{"compound": "NaRbH2O2", "space_group": "#6", "method": "DFT (PBEsol)", "minimum first-shell distance around Rb [Å]": 2.819, "longest Rb bond length in the first coordination shell [Å]": 3.418}